Calculated properties

According to ωB97M-V//ωB97X-D3(BJ), the reactant complex of the gas-phase ligand exchange Pt(CH3)2(cod) + AlH3 → PtH(CH3)(cod) + AlH2(CH3) (singlet; cod: 1,5-cyclooctadiene) (remark: not checked against measurements) has an enthalpy at 298 K relative to the separated reactants of -70.4 kJ/mol.

According to detailed balance with unit sticking on rev-vdW-DF2, CO2 adsorbed on Al/Sc-terminated Al3Sc(111) (remark: this method missed its lab check on binding energies) has a log10 of the desorption rate constant in s⁻¹ (200 °C) of 3.9, a log10 of the desorption rate constant in s⁻¹ (300 °C) of 6.1 and a log10 of the desorption rate constant in s⁻¹ (400 °C) of 7.7.

At the rev-vdW-DF2 level, an ordered monolayer of the phosphonic acid C12H11O3P (R-PO(OH)2 → RPO3H* + H*, R = biphenyl-4-yl, H* on a surface anion) on bare (-111)-oriented monoclinic HfO2 surface (coverage 2.29 molecules nm⁻², 1 per surface cell) (remark: this kind of calculation missed its lab check) shows a monolayer thickness (from the uncoated surface's top atom to the molecules', not counting H) of 6.9 Å.

At the r²SCAN-D4//ωB97X-D3(BJ) level, electron-impact ion-pair formation from gas-phase ZrF4(OH2) giving ZrF3(OH2)⁺ and F⁻ (remark: not checked against measurements) shows a thermochemical threshold energy at 0 K of 9.68 eV.

At the r2SCAN meta-GGA level, the interface between hcp Re(0001) and bcc W(110) (bottom layer named first, 15:14 surface-cell coincidence, residual strain ≤ 0.7%, close-packed rows at 11° to those of the preceding crystal) (remark: an idealized interface) shows a net Bader charge per area of the lower Re of -2.7 e/nm² and a net Bader charge per area of the upper W of 2.7 e/nm².

According to vdW-DF2, O3 on TiN(111) with θ(O) = 1 ML in the next N lattice positions and θ(H) = 1/3 ML on top of the O (coverage 1.08 per nm², reacted: split into O (on Ti) and O2 (on Ti), 1 O-O bond opened) (remark: not checked against measurements; an idealized termination; other products may be lower) has a reactive adsorption energy from the gas (negative if exothermic) of -8.68 eV.

According to RPBE ΔSCF on r²SCAN+rVV10 geometries, a surface Ru atom (bonded to 9 Ru, and to N of the adsorbate; 1.1 Å below the adsorbate-free surface's top heavy atom; one of 2 alike) beside intact adsorbed Zr(NMe2)4 on Ru(0001)-(2×2) with 0.25 ML of O in hcp sites (surface concentration Γ = 0.99 nm⁻²) (remark: its lab check passed, but had no case like this) has a core-level Ru 3d5/2 binding energy (from the Fermi level, calibrated to one measured line) of 279.71 eV and a core-level Ru 3d5/2 binding-energy shift (relative to the substrate's own line) of -0.28 eV.

At the LC-ωPBE-D3(BJ)/SMD//B3LYP-D4 level, Si nitride Si-N scission by H3PO4 (Si(NHSiH3)3-NH2 cluster, aqueous phase) (3 added explicit waters, c(etchant) = 1 mol/L, along the associative path) (remark: this method missed its lab check) shows a Gibbs energy of the reactant complex relative to the separated reactants (25 °C) of -7.1 kJ/mol, a Gibbs energy of the first transition state relative to the separated reactants (Si-O forms, 25 °C) of 14.9 kJ/mol, a Gibbs energy of the first intermediate relative to the separated reactants (adduct, 25 °C) of -27.6 kJ/mol, a Gibbs energy of the second transition state relative to the separated reactants (H transfer, 25 °C) of -26.5 kJ/mol, a Gibbs energy of the second intermediate relative to the separated reactants (adduct, 25 °C) of -39.0 kJ/mol and a Gibbs energy of the third transition state relative to the separated reactants (Si-N breaks, 25 °C) of -6.4 kJ/mol.

According to r²SCAN+rVV10, the tetragonal polymorph of HfO2 (P42/nmc) with cerium replacing 6.25% of the host cations (lattice-matched to the polar phase's (111) plane under -1% biaxial strain, own minimum-energy orientation, cation disorder from a single Hf30Ce2O64 SQS) (remark: the tetragonal cell is distorted, and is tetragonal only on average) has an effective coordination number of Ce of 6.7, a mean bond length of Ce of 2.268 Å, an effective coordination number of Hf of 6.2, a mean bond length of Hf of 2.116 Å, an effective coordination number of O of 3.2 and a mean bond length of O of 2.126 Å.

At the r²SCAN-D4//rev-vdW-DF2 level, gaseous AlC8ClH19N in the saturated vapor over solid Al2(NEt2)2(tBu)2Cl2 (molecular crystal, P-1, Z = 1 per primitive cell, hypothetical packing taken from the Ga analogue) (remark: the same calculation in rev-vdW-DF2 missed its lab check on differences between like compounds; melting and decomposition are ignored; this method overstates metal-organics' vapor pressures, on average over tenfold) shows a mole fraction (at the temperature where the vapor pressure is 1 Torr) of 1e-07.

According to r²SCAN+rVV10, SnCl4 on α-cristobalite SiO2(101) with 2.4 trimethylsiloxy and 2.4 OH groups per nm² (0.61 intact molecules per nm²) (remark: distant slab atoms move, so it may depend on the cell's size; one of several forms of this termination) has a deformation energy of the surface of 0.39 eV, a deformation energy of the adsorbate of 0.40 eV, an interaction energy of the deformed adsorbate and surface of -1.40 eV, a nonlocal dispersion term of the adsorption energy of -0.66 eV, a zero-point energy change on adsorption of 0.03 eV and a highest harmonic wavenumber of the adsorbate of 388 cm-1.

At the r2SCAN meta-GGA level, a Zn atom (neighbours O at 1.92, 1.97, 2.00 and 2.05 Å; H at 1.73 Å; nearest metal In at 2.93 Å; 1.73 Å from the defect) at interstitial H (charge 0; as H on metal; nearest metals Zn at 1.7 Å, In at 1.9 Å, In at 2.8 Å, Zn at 2.9 Å and Zn at 3.0 Å) in amorphous indium gallium zinc oxide with an atomic ratio of In:Ga:Zn = 3:1:2 (remark: a learned potential made the glass; the structure isn't a minimum in HSE06; the isotropic part lacks core polarization; this form is never the stable one in HSE06) shows an isotropic ⁶⁷Zn hyperfine coupling of -52.9 MHz, a principal ⁶⁷Zn hyperfine value (smallest in size) of -36.1 MHz, a principal ⁶⁷Zn hyperfine value (middle in size) of -55.0 MHz and a principal ⁶⁷Zn hyperfine value (largest in size) of -67.6 MHz.

At the rev-vdW-DF2 level, the reaction TaF* + H* → Ta* + HF* on Si-terminated TaSi2(10-12) (remark: this method missed its lab check; only an estimate, as no saddle converged; the top lies below the separated reactants or products) shows an activation barrier from the separately adsorbed reactants of 2.58 eV.

According to r²SCAN+rVV10, the reaction O-H* + O-WF5* → (O)2WF4* + HF (later ligand exchange; following O-H* + WF6 → O-WF5* + HF; the grafted W is bonded to one O and one OH of the surface) on a-InGaZnO4 surface, OH coverage 6.9 nm⁻² (surface cell area 1.16 nm²) (remark: not checked against measurements; one patch of a glass that a learned potential made) has a reaction energy (to the separated products) of 0.54 eV, a reaction energy (to the adsorbed products, before desorption) of 0.22 eV and a desorption energy of the gaseous product of 0.32 eV.

According to ωB97M-V//ωB97X-D3(BJ), gaseous W(N2) (name: (dinitrogen)tungsten) (remark: a ground state's spin is unsure) has a change in the cation's energy on relaxing from the neutral's geometry of -0.05 eV.

According to r²SCAN+rVV10, the reaction Si-O + HBr → Si-Br + H-O of one molecule with one Si-O bond in carbon-bridged OSG (SiCOH) with bridging CH2:O = 1:3 (model Si32C16O48H32) (attack at the Si of one SiO4 unit, 1.62 Å bond picked for low final-state energy, leaving O shared by 2 Si with a bridging angle of 131°) (remark: not checked against measurements; the glass is a bond-switching model) has an energy of the molecule beside the bond before it reacts (relative to the free gas and the empty glass) of -0.46 eV.

According to r2SCAN meta-GGA, an O atom (bonded to 1 In and 2 Ga; to 2 In and 1 Ga without the defect; 2.46 Å from the defect) at interstitial H (charge -1; as H on metal; nearest metals In at 1.8 Å, In at 2.2 Å, Ga at 2.9 Å, In at 3.0 Å and Zn at 3.7 Å) in amorphous indium gallium zinc oxide with an atomic ratio of In:Ga:Zn = 3:1:1 (remark: not checked against measurements; a learned potential made the glass; usually not the lowest form at this charge; includes a lasting rearrangement of the glass; without the cell's charged background, about 0.2 eV higher per unit of positive charge; with the core hole its sign may differ) has an initial-state O 1s binding-energy shift (relative to its element's mean in the defect-free film) of -0.36 eV and an initial-state O 1s binding-energy shift (relative to the same atom without the defect) of -0.28 eV.

At the HSE06 hybrid DFT level, B on Y's site next to a vacancy of Y in cubic Y2O3 (space group Ia-3) (in the lowest form on its migration path) (remark: a rival form or path lies close; not checked against measurements) shows a relaxation volume (charge -3, Fermi level at the valence band top) of 9.0 Å³ and a relaxation volume (charge -3, Fermi level at the conduction band bottom) of -5.0 Å³.

According to harmonic transition-state theory on RPBE//rev-vdW-DF2, dissociation of adsorbed SiClI into SiI* and Cl* on Si-terminated t-WSi2(112) (tetragonal) has a log10 of the forward rate constant in s⁻¹ (200 °C) of 9.3, a log10 of the forward rate constant in s⁻¹ (300 °C) of 9.8, a log10 of the forward rate constant in s⁻¹ (400 °C) of 10.2 and a log10 of the backward rate constant in s⁻¹ (300 °C, per site at unit coverages) of 5.8.

According to r²SCAN-D4//ωB97X-D3(BJ), dissociative ionization of gaseous WH2Cl4 into WH2Cl3 + Cl⁺ + 2 e⁻ by electron impact (remark: not checked against measurements; a structure keeps a stray imaginary mode) has a thermochemical threshold energy at 0 K of 15.94 eV.

At the transition-state theory on r²SCAN+rVV10 (no better than guessing on published processes) level, the initial uptake of tricarbonyl(trimethylenemethane)ruthenium after the inhibitor aniline (100 Pa; a full layer wherever it stays) on bare Ru(0001) vs. hydroxylated m-ZrO2(-111), σ(μ-OH) = 4.5 nm⁻² (precursor pressure at the surface 10 Pa) (remark: this method missed its lab check on sticking probabilities; first steps on ideal surfaces, not a film's selectivity; the limits are for a further step that takes 1 s or no time; this approach missed its lab check on selectivity; uptake on Ru(0001) may be too high) shows a lower limit of log10 of the uptake rate on Ru(0001) over that on ZrO2 (150 °C) of 16.2 and a upper limit of log10 of the uptake rate on Ru(0001) over that on ZrO2 (150 °C) of 19.0.

According to r2SCAN meta-GGA, an O atom (bonded to 1 In and 2 Ga; 2.87 Å from the defect) at interstitial H (charge -1; as a hydroxyl; nearest metals Zn at 2.4 Å, In at 2.7 Å, In at 2.8 Å, Ga at 2.9 Å and In at 3.1 Å) in amorphous indium gallium zinc oxide with an atomic ratio of In:Ga:Zn = 2:2:1 (remark: such values missed their lab check; a learned potential made the glass; metals trap two of the electrons, and in HSE06 such forms are almost never as stable as charge +1; the sign means little, as η is near 1) has a quadrupole coupling C_Q of ¹⁷O of 4.96 MHz and a field-gradient asymmetry η of 0.98.

According to r²SCAN+rVV10//rev-vdW-DF2, the reaction MoCp(CO)2(NO)(g) + 2/3 CH3CH2OH(g) → Mo(s) + 5/6 CpH(g) + 1/6 CH2CHCCH(g) + 2/3 CH3CHO(g) + 3/2 CO2(g) + 2/3 HCN(g) + 1/6 N2(g) (remark: this method missed its lab check, putting depositions too far uphill) has an electronic reaction energy of 0.36 eV, a reaction free energy with each gas at 1 bar (200 °C) of -1.36 eV, a reaction free energy with each gas at 1 bar (300 °C) of -1.69 eV and a reaction free energy with each gas at 1 bar (400 °C) of -2.01 eV.

At the rev-vdW-DF2 level, the reaction HCO* → CO* + H* on Rh(111) precovered with 6.0 CO per nm² (1.01 nm² cell) shows a C-H distance in the transition state (breaking bond) of 1.19 Å, a magnitude of the transition state's imaginary frequency (rigid slab) of 351 cm-1, a net Bader charge on the adsorbate in the transition state of -0.27 e and a zero-point correction to the forward barrier of -0.10 eV.

According to r²SCAN-D4//PBE0-D3(BJ), the gas-phase reaction MoOBr4 → MoBr4 + O (remark: not checked against measurements) has a bond dissociation enthalpy at 298 K of 475.8 kJ/mol.

At the PBE0-D3(BJ)//ωB97X-D3(BJ) level, the gas-phase dissociative electron attachment e⁻ + ZnH(NEtMe) → Zn(NEtMe)⁻ + H (remark: not checked against measurements) shows a thermochemical threshold energy at 0 K of 2.06 eV.

At the ωB97X-D3(BJ) level, the transition state of the gas-phase ligand exchange SiF4 + Al(C2H5)3 → SiF3CH2CH3 + Al(C2H5)2F (singlet path) shows a Al-F distance (forming bond) of 1.96 Å and a Al-F Mayer bond order (forming bond) of 0.35.

According to HSE06 hybrid DFT, interstitial Mo in wurtzite BeO (space group P63mc) (remark: a lower state may be missing; this method missed its lab check on levels) has a zero phonon line (electron capture at charge +2) of 4.97 eV, a relaxation energy (electron capture at charge +2) of 1.21 eV, a mean phonon energy (electron capture at charge +2) of 104 meV, a lower bound on the Huang Rhys factor (electron capture at charge +2) of 11.6, a classical barrier to nonradiative capture (electron capture at charge +2) of 2.93 eV and an emission peak if radiative (electron capture at charge +2) of 3.76 eV.

According to rev-vdW-DF2 on r²SCAN+rVV10 geometries, single W atom on free-standing monolayer 1H-MoS2 with a V_MoS6 vacancy complex (one Mo and its six S neighbours missing) (remark: the same calculation in r2SCAN+rVV10 missed its lab check; includes a lasting relaxation of the sheet; the empty opening is metastable; a lower state that displaces an atom of the sheet isn't counted) has a binding energy (at its deepest site, against the free atom, positive if bound) of 9.26 eV and an energy relative to an adatom on the pristine sheet (at its deepest site) of -7.12 eV.

At the RPBE//rev-vdW-DF2 level, the reaction Co(acac)* → Co(CH3C(O)CHC(CH2)O)* + H* on Co(0001) (acac: acetylacetonate) shows an activation barrier from the adsorbed reactant of 0.32 eV.

At the PBE0-D3(BJ)//ωB97X-D3(BJ) level, the gas-phase dipolar dissociation e⁻ + TiF4(NH3) → TiF4⁻ + NH3⁺ + e⁻ (remark: not checked against measurements) shows a thermochemical threshold energy at 0 K of 9.18 eV.

At the ωB97M-V/SMD//B3LYP-D4 level, the third transition state in the aqueous cleavage of the Si-N bond of Si(OSiH3)2(NH2)-NHSiH3 (a cluster model of silicon oxynitride) by water (helped by H3PO4) (3 further explicit waters, etchant at 1 mol/L, associative path; at this point: Si-O forms) shows a Si-N Wiberg bond order (bond to the leaving group) of 0.47, an intrinsic atomic orbital charge on the central Si of 1.83 e, an intrinsic atomic orbital charge on the leaving N of -0.93 e and a Si-O Wiberg bond order (forming bond) of 0.11.